We ran LAK on r²SCAN geometries on an O atom (bonded to 2 In, 1 Ga and 1 Zn at 1.87 to 2.52 Å) in InGaZnO4 (amorphous, quench rate = 3 K/ps) (pristine structure from quench run 4) (remark: such values missed their lab check; a learned potential made the glass) and found that its quadrupole coupling C_Q of ¹⁷O is -2.47 MHz.

When an O atom (bonded to 3 In; 3.95 Å from the defect) at an O vacancy (charge 0; the missing O was bonded to 3 In and 1 Zn; nearest metals In at 1.8 Å, In at 2.0 Å, Zn at 2.1 Å, In at 2.6 Å and Ga at 3.3 Å) in amorphous indium gallium zinc oxide with an atomic ratio of In:Ga:Zn = 2:1:1 is calculated with r2SCAN (remark: such values missed their lab check; a learned potential made the glass), the quadrupole coupling C_Q of ¹⁷O is 4.45 MHz and the field-gradient asymmetry η is 0.25.

We ran LAK on r²SCAN geometries on an O atom (bonded to 2 Ga and 1 Zn; 2.87 Å from the defect) at an O vacancy (charge 0; the missing O was bonded to 1 Ga and 3 Zn; nearest metals Zn at 1.4 Å, Ga at 1.6 Å, Zn at 2.0 Å, Zn at 2.0 Å and Ga at 3.1 Å) in amorphous indium gallium zinc oxide with an atomic ratio of In:Ga:Zn = 1:3:2 (remark: such values missed their lab check; a learned potential made the glass) and found that its quadrupole coupling C_Q of ¹⁷O is 3.26 MHz.

When an O atom (bonded to 1 In, 2 Ga and 1 Zn at 1.86 to 2.18 Å) in amorphous indium gallium zinc oxide with an atomic ratio of In:Ga:Zn = 2:2:1 (pristine structure from quench run 1) is calculated with HSE06 on r²SCAN geometries (remark: such values missed their lab check; a learned potential made the glass), the quadrupole coupling C_Q of ¹⁷O is -3.41 MHz.